Calculated properties

Crystal & Space group & Functional & Result \\
\hline
BaPt$_4$In & #216 & DFT (r2SCAN) & average volume of barium atoms by Bader partitioning 20.6 Å3; average volume of platinum atoms by Bader partitioning 19.7 Å3; average volume of indium atoms by Bader partitioning 19.0 Å3 \\
indium vanadate & #30 & DFT (r2SCAN) & average volume of indium atoms by Bader partitioning 11.6 Å3; average volume of vanadium atoms by Bader partitioning 6.6 Å3; average volume of oxygen atoms by Bader partitioning 12.5 Å3 \\
Na$_2$NbReO$_6$ & #14 & DFT (r2SCAN) & average volume of sodium atoms by Bader partitioning 8.1 Å3; average volume of niobium atoms by Bader partitioning 9.2 Å3; average volume of rhenium atoms by Bader partitioning 9.8 Å3; average volume of oxygen atoms by Bader partitioning 13.3 Å3 \\
Rb$_3$Ir$_2$H$_9$ & #194 & DFT (r2SCAN) & average volume of rubidium atoms by Bader partitioning 29.0 Å3; average volume of iridium atoms by Bader partitioning 21.4 Å3; average volume of hydrogen atoms by Bader partitioning 9.9 Å3 \\
LaYRh$_2$Ge$_4$ & #71 & DFT (r2SCAN) & average volume of lanthanum atoms by Bader partitioning 22.1 Å3; average volume of yttrium atoms by Bader partitioning 14.7 Å3; average volume of rhodium atoms by Bader partitioning 20.2 Å3; average volume of germanium atoms by Bader partitioning 19.8 Å3 \\
Rb$_2$KLaBr$_6$ & #14 & r²SCAN+rVV10 & average volume of rubidium atoms by Bader partitioning 29.8 Å3; average volume of potassium atoms by Bader partitioning 21.4 Å3; average volume of lanthanum atoms by Bader partitioning 21.5 Å3; average volume of bromine atoms by Bader partitioning 45.9 Å3 \\
C$_{14}$H$_6$Ag$_2$N$_2$NiO$_{10}$ & #2 & r²SCAN+rVV10 & average volume of silver atoms by Bader partitioning 21.7 Å3; average volume of nickel atoms by Bader partitioning 8.8 Å3; average volume of carbon atoms by Bader partitioning 8.4 Å3; average volume of oxygen atoms by Bader partitioning 14.3 Å3; average volume of nitrogen atoms by Bader partitioning 8.5 Å3; average volume of hydrogen atoms by Bader partitioning 5.6 Å3 \\
vanadium arsenide & #63 & DFT (r2SCAN) & average volume of vanadium atoms by Bader partitioning 10.7 Å3; average volume of arsenic atoms by Bader partitioning 18.9 Å3 \\